First-principles data

With r2SCAN+rVV10, we obtain for the etch step (*Si)SiH2Cl → *SiH + SiHCl(g) (SiHCl leaving) on Si(111) whose top-layer Si atoms each carry one H (in-plane supercell area: 1.15 nm2) (remark: the saddle covers only part of the step) a zero-point correction to the activation barrier of -0.07 eV. Calculations on an O atom (neighbours Ga at 1.83 Å (which has 4 O), Zn at 2.07 Å (4 O), In at 2.18 Å (5 O); H at 2.06 Å; 2.06 Å from the defect) at interstitial H (charge 0; as H on metal; nearest metals Zn at 2.0 Å, Ga at 2.5 Å, Zn at 2.6 Å, Ga at 2.8 Å and Ga at 3.2 Å) in amorphous InGaZnO4 with LAK on r2SCAN geometries (remark: a learned potential made the glass; the structure isn't a minimum in HSE06; this form is never the stable one in HSE06) yield a net s spin on the atom (in its PAW sphere) of 0.012 electrons and a net p spin on the atom (in its PAW sphere) of 0.138 electrons. Calculations on an hcp Os bicrystal boundary of symmetric tilt type, GB plane (10-12), tilt axis [1-210] with r²SCAN yield a shortest Os-Os distance of 2.56 Å. With rev-vdW-DF2, we obtain for the reaction HCl* + O* → OH* + Cl* on Si-terminated C49-TiSi2(021) (axes a < c < b) (remark: not checked against measurements) a reaction energy (each species adsorbed separately) of -1.26 eV. Calculations on InGaZnO4 (R3m) with [Al_Ga] = 7.7×10²⁰ cm⁻³ (6.25% of all Ga sites) (Ga/Zn layer-ordered crystal, periodic neutral dopants, pristine r2SCAN cell, no SOC) with LAK on r2SCAN geometries (remark: not checked against measurements) yield a band velocity relative to the undoped band's (corrected for the array's band folding, conduction band, at the level that one electron per dopant would reach) of 0.99, a spectral weight kept by the unfolded band (conduction band, at the level that one electron per dopant would reach) of 100 %, a share of the band on Al (conduction band, at the level that one electron per dopant would reach) of 0.3 % and a share of the band on the replaced atom before doping (conduction band, at the level that one electron per dopant would reach) of 1.0 %. With harmonic transition-state theory on rev-vdW-DF2, we obtain for CH2NH* → CH2N* + H* on Hf/N-terminated HfN(100) (remark: this method missed its lab check on barriers; the program warned about an electronic state) a log10 of the forward rate constant in s⁻¹ (200 °C) of -1.4, a log10 of the forward rate constant in s⁻¹ (300 °C) of 1.1, a log10 of the forward rate constant in s⁻¹ (400 °C) of 2.9, a log10 of the backward rate constant in s⁻¹ (300 °C, per site at unit coverages) of 1.5 and a log10 of the reaction probability per collision from the gas (300 °C) of 0.0. Calculations on the reaction Ru(dmpd)2 → C14H21Ru* + H* (by C-H scission; Ru(dmpd)2 = bis(2,4-dimethylpentadienyl)ruthenium) at a full inhibitor layer of acetic acid (bound by AcOH → C2H3O2* + ½ H2; 7.6 per nm²), less one molecule per cell, on bare Ru(0001) (1.57 nm² cell) with r2SCAN+rVV10 (remark: not checked against measurements) yield a transition-state energy (relative to the separated reactants) of 1.54 eV, an activation barrier (from the adsorbed state) of 2.15 eV and a shift of the transition-state energy by the inhibitor (inhibited less uninhibited surface, each at its best site) of 5.20 eV. With B2GP-PLYP-D3(BJ)//ωB97X-D3(BJ), we obtain for gaseous CoBr (name: cobalt monobromide) (remark: not checked against measurements; spin-contaminated; an electronic state is unsure; not a one-electron transition, so may not be a spectrum's first strong band) a vertical ionization energy of 8.11 eV.